1. Pb2ThS4 (I-42d): r²SCAN shear modulus 15 GPa, Young's modulus 43 GPa
2. Ag2AsCuSe4 (I-42m, No. 121): HSE06 net moment 0.0 μB/atom
3. K5CuO2(O2) (Cc), (10-1) surface: r2SCAN+U (remark: may be polar) surface energy 0.4 J/m2
4. MnTa2O6 (manganese tantalate) (P4_2/mnm, No. 136): r2SCAN+U lowest optical vibration at Γ 37 cm⁻¹
5. SbTeI (Pnma): optB86b-vdW calculated band gap 1.0 eV; vs experiment: SbTeI (phase not stated): optical gap 1.25 eV (along c, E parallel to c)
6. post-perovskite CaO3Pt, (010) surface plane: r²SCAN surface energy 1.7 J/m2
7. K2InHf2O2N3 (R-3m), temperature: 300: HSE06 lattice thermal conductivity in its best direction at 300 K by the Boltzmann equation in HSE06 15.02 W/(m K), mean lattice thermal conductivity with one isotope of each element at 300 K by the Boltzmann equation in HSE06 11.03 W/(m K), share of the heat-carrying phonons' scattering that is by four-phonon collisions at 300 K by the Boltzmann equation in HSE06 8.5 %, free path beyond which half of the heat is carried at 300 K by the Boltzmann equation in HSE06 21.5 nm, lattice thermal conductivity along a at 300 K by the Boltzmann equation in HSE06 15.02 W/(m K), lattice thermal conductivity along b at 300 K by the Boltzmann equation in HSE06 15.02 W/(m K)
8. CLi2O2ScY (R3m, No. 160): r²SCAN density 3.99 g/cm³, energy above competing phases 56 meV/atom, cohesive energy 5.48 eV/atom
9. Cu2GeO3 (Cm, No. 8): HSE06 energy of formation -1.1 eV/atom
10. AsSc4Se3 (I4/mmm, No. 139): r²SCAN resistivity at 300 K of a square wire 8 nm wide in r2SCAN, with any correction for spin-orbit coupling 30.4 μΩ cm, Drude lifetime of the electrons at 300 K in r2SCAN, with any correction for spin-orbit coupling 8.2 fs, phonon-limited resistivity at 77 K by Ziman's formula in r2SCAN, with any correction for spin-orbit coupling 4.07 μΩ cm, plasma energy in r2SCAN, with any correction for spin-orbit coupling 4.63 eV, rise of the phonon-limited resistivity with temperature at 300 K in r2SCAN, with any correction for spin-orbit coupling 0.364 % per K, ratio of the highest to the lowest resistivity by direction 2.51
11. CsMo3S3 (P6_3/m, No. 176), (12-30) surface plane: r2SCAN+rVV10 surface energy 0.4 J/m2
12. Hf4Zr6Rh9AuPb2Bi8 (P-4), temperature: 900, bands: hse06, carriers: electrons, doping: 19: perturbation theory (r2SCAN) electronic permittivity, as AMSET was given it 18.6
13. Mo10Si5P (I422): r²SCAN density 8.31 g/cm³, energy above competing phases 44 meV/atom, cohesive energy 5.57 eV/atom, states at Fermi level 0.64 per eV per atom
14. IrPtRe6 (P-6m2, No. 187): r²SCAN energy of formation -0.3 eV/atom
15. Cs3InSb2 (C2/m, No. 12), spin-restricted: r2SCAN+rVV10 energy of formation -0.6 eV/atom
16. Cs2Li2SnO4 (P-1), (001) surface: r²SCAN surface energy 0.4 J/m2
17. C4CuGa7Ta16 (R3m, No. 160): r²SCAN volume 15 Å³/atom
18. HgSe4Zn3 (P-43m, No. 215): HSE06 calculated band gap 1.7 eV
19. Cd4KP3 (R-3m, No. 166): r2SCAN+rVV10 shear modulus 26 GPa, Young's modulus 66 GPa
20. NiAs-type magnesium telluride (P6_3/mmc, No. 194): HSE06 highest vibration at Γ, without the longitudinal shift, in HSE06 309 cm⁻¹, strength of the strongest infrared line in HSE06 646 km/mol per formula unit, strength per volume of all the infrared lines in HSE06 18.77 km/mol per Å³, share of the strongest infrared line in the strength of all, in HSE06 66 %, frequency of the strongest infrared line in HSE06 179 cm⁻¹
21. Ga2N4SnZn (Pc, No. 7): r²SCAN bulk modulus 174 GPa
22. CdRe2O8 (cadmium perrhenate) (P-3m1, No. 164): optB86b-vdW calculated band gap 4.1 eV
23. BiO3Rh (R3c, No. 161): HSE06 energy of formation -1.0 eV/atom
24. Ga2GeTe (I-42d, No. 122): r²SCAN energy of formation -0.2 eV/atom